At the DFT-PBEsol level, Cs3ClBr2 (space group P-3m1, No. 164) shows an atomic volume of 44.7 A^3/atom.